Calculated properties

* Zn2HgMgS4 (I-42m, no. 121), mobile electrons: r2SCAN + spin-orbit coupling S (600 K, doping 1e+18 cm⁻³) -387 μV K⁻¹, S (600 K, doping 1e+19 cm⁻³) -199 μV K⁻¹, S (600 K, doping 1e+20 cm⁻³) -65 μV K⁻¹
* SnInScF6 (P3m1, no. 156), mobile electrons: r2SCAN + spin-orbit coupling S (600 K, doping 1e+18 cm⁻³) -655 μV K⁻¹, S (600 K, doping 1e+19 cm⁻³) -458 μV K⁻¹, S (600 K, doping 1e+20 cm⁻³) -275 μV K⁻¹, S (600 K, doping 1e+21 cm⁻³) -137 μV K⁻¹
* AlGa4Sb5 (R3m, no. 160), holes: HSE06 + spin-orbit coupling S (600 K, doping 1e+18 cm⁻³) 489 μV K⁻¹, S (600 K, doping 1e+19 cm⁻³) 294 μV K⁻¹, S (600 K, doping 1e+20 cm⁻³) 122 μV K⁻¹
* Zn4B6O12S (I-43m, no. 217), mobile electrons: r2SCAN + spin-orbit coupling S (600 K, doping 1e+18 cm⁻³) -497 μV K⁻¹, S (600 K, doping 1e+19 cm⁻³) -302 μV K⁻¹, S (600 K, doping 1e+20 cm⁻³) -127 μV K⁻¹
* SnZn2SiP4 (I-4, no. 82), holes: r2SCAN + spin-orbit coupling S (600 K, doping 1e+18 cm⁻³) 649 μV K⁻¹, S (600 K, doping 1e+19 cm⁻³) 451 μV K⁻¹, S (600 K, doping 1e+20 cm⁻³) 261 μV K⁻¹, S (600 K, doping 1e+21 cm⁻³) 98 μV K⁻¹
* Ti3Ba4O10 (Fmm2, no. 42), mobile electrons: r2SCAN + spin-orbit coupling S (600 K, doping 1e+18 cm⁻³) -662 μV K⁻¹, S (600 K, doping 1e+19 cm⁻³) -464 μV K⁻¹, S (600 K, doping 1e+20 cm⁻³) -266 μV K⁻¹, S (600 K, doping 1e+21 cm⁻³) -98 μV K⁻¹
* barite-type potassium chlorate(VII), mobile electrons: r2SCAN + spin-orbit coupling S (600 K, doping 1e+18 cm⁻³) -518 μV K⁻¹, S (600 K, doping 1e+19 cm⁻³) -322 μV K⁻¹, S (600 K, doping 1e+20 cm⁻³) -143 μV K⁻¹
* indium(II) sulfide (InS) (P-6m2, no. 187), mobile electrons: r2SCAN + spin-orbit coupling S (600 K, doping 1e+18 cm⁻³) -369 μV K⁻¹, S (600 K, doping 1e+19 cm⁻³) -184 μV K⁻¹, S (600 K, doping 1e+20 cm⁻³) -63 μV K⁻¹
* Cs2HgSe2 (Pbam), electrons: r2SCAN + spin-orbit coupling S (600 K, doping 1e+18 cm⁻³) -532 μV K⁻¹, S (600 K, doping 1e+19 cm⁻³) -336 μV K⁻¹, S (600 K, doping 1e+20 cm⁻³) -167 μV K⁻¹, S (600 K, doping 1e+21 cm⁻³) -80 μV K⁻¹
* Ba4Si2Te5Se3 (P1, no. 1), mobile electrons: HSE06 + spin-orbit coupling S (600 K, doping 1e+18 cm⁻³) -610 μV K⁻¹, S (600 K, doping 1e+19 cm⁻³) -412 μV K⁻¹, S (600 K, doping 1e+20 cm⁻³) -219 μV K⁻¹, S (600 K, doping 1e+21 cm⁻³) -63 μV K⁻¹
* RuSr2H6 (Fm-3m, no. 225), holes: HSE06 + spin-orbit coupling (remark: The holes are so heavy that they may hop rather than move in bands, which the calculation assumes) S (600 K, doping 1e+18 cm⁻³) 899 μV K⁻¹, S (600 K, doping 1e+19 cm⁻³) 700 μV K⁻¹, S (600 K, doping 1e+20 cm⁻³) 502 μV K⁻¹, S (600 K, doping 1e+21 cm⁻³) 308 μV K⁻¹
* BiAgSr (P63/mmc, no. 194), holes: r2SCAN + spin-orbit coupling (remark: The undoped crystal's own electrons and holes change the coefficient by 10 μV/K or more up to 10¹⁹ per cm³ at 300 K, up to 10²⁰ at 600 K and up to 10²⁰ at 900 K, and the second set's often at heavier doping and lower temperature too. Those values, of which some even have their sign reversed, hang on the overlap, and on giving electrons and holes the same relaxation time. r2SCAN can close a real gap) S (600 K, doping 1e+18 cm⁻³) -71 μV K⁻¹, S (600 K, doping 1e+19 cm⁻³) -58 μV K⁻¹, S (600 K, doping 1e+20 cm⁻³) 43 μV K⁻¹